Compound & Space group & System & Theory & Result \\
\hline
Y$_2$(CN$_2$)$_3$ & R-3c & - & HSE06 & net spin moment 0.00 μB per atom \\
HfVAs & I4/mmm & - & r2SCAN & heat of formation -0.87 eV/atom \\
V3O7 & C2/c & (100) surface & r2SCAN+U & NH$_3$ adsorption energy at a metal or metalloid cation site -1.23 eV \\
Tl2WO4 & P-3m1 & - & HSE06 & net spin moment 0.00 μB per atom \\